Computed values

1. ZrIrCuAl (space group F-43m): PBEsol volume 15 Å³ per atom